AlIn₂Ga₂As₅ (Cm, #8) was studied in hybrid DFT (HSE06), where its mean electron effective mass equals 0.06 electron masses.
TiWS2Te2 (P3m1) was studied in r2SCAN+D3(BJ), where its density of states within about 0.2 eV of the Fermi level equals 0.277 states/eV per atom.
Within DFT (LDA), Mg₃BeTe₄ (P-43m, #215) is found to have a highest zone-centre vibration of the computed cell of 419.1 cm⁻¹ and an energy of mixing from BeTe and MgTe in the F-43m structure of 37.43 meV/atom.
In₂GaAsBi₂ (Cm, #8) (cell parameters taken from In₂GaAsSb₂) was studied in SCAN, where its density of states within about 0.2 eV of the Fermi level equals 0.371 states/eV per atom.
tantalum monoboride (TaB) (Cmcm, #63) (+1.5% uniaxial deformation along [001], cell otherwise fixed) was studied in CHGNet 0.3.0 (machine-learned potential), where its lowest optical phonon at the zone centre (negative if imaginary) equals 87.83 cm⁻¹.
Within DFT (PBEsol), Ti₂V₂Pt (I4/mmm, #139) is found to have a formation energy of -0.45 eV per atom.
Within DFT (r2SCAN), Sr₃CaBr₈ (I4/mmm, #139) (+1.5% uniaxial strain parallel to [001]) (remark: without LO-TO splitting) is found to have a highest zone-center phonon frequency of 153 cm⁻¹.
Mg₃ZnO₄ (C2/m, #12) was studied in DFT (PBEsol), where its lowest optical phonon at the zone centre (negative if imaginary) equals 152.5 cm⁻¹, its mean lattice thermal conductivity at 300 K equals 13.66 W/(m K) and its mean lattice thermal conductivity at 300 K with a single isotope of each element equals 14.18 W/(m K).
TaCo₂Al (Fm-3m, #225) (-1.5% uniaxial strain parallel to [110]) was studied in DFT (PBEsol), where its computed band gap equals 0.00 eV.
Within DFT (PBEsol), Au₃AsTe₄ (I-42m, #121) is found to have a volume of 30.0 Å³ per atom.
Within DFT (r2SCAN), ScGaN₂ (Cm, #8) (+2% uniaxial strain parallel to [010]) (remark: without LO-TO splitting) is found to have a highest zone-center phonon frequency of 700 cm⁻¹.
Within r2SCAN+D3(BJ), TiSnS₃Te (P3m1, #156) is found to have a volume of 23.1 Å³ per atom.
WAlO₄ (Cmmm, #65) (+2.4% (010) biaxial strain) was studied in mBEEF, where its density of states within about 0.2 eV of the Fermi level equals 0.175 states/eV per atom, its energy relative to the unstrained cell equals 19.73 meV/atom and its mean in-plane stress, positive in tension equals 13.06 GPa.
LaCuZnGa₂ (I-4m2, #119) was studied in DFT (PBEsol), where its resistivity times mean free path, ρλ (in the basal plane) equals 13.95 10⁻¹⁶ Ω m², its resistivity times mean free path, ρλ (along c) equals 11.00 10⁻¹⁶ Ω m², its Poisson's ratio (Hill average) equals 0.277, its longitudinal speed of sound in a polycrystal equals 4.561 km/s, its transverse speed of sound in a polycrystal equals 2.533 km/s and its elastic Debye temperature equals 318.1 K.
CsRbK₂BeAs₂ (R3m, #160) was studied in LDA+SOC, where its formation energy equals -0.42 eV per atom.
Hg₄S₂SeTe (R3m, #160) was studied in DFT (PBEsol), where its shear modulus (Hill average) equals 14.12 GPa, its Young's modulus (Hill average) equals 38.79 GPa, its elastic constant C11 equals 74.76 GPa, its elastic constant C12 equals 40.94 GPa, its elastic constant C13 equals 36.66 GPa and its elastic constant C33 equals 83.52 GPa.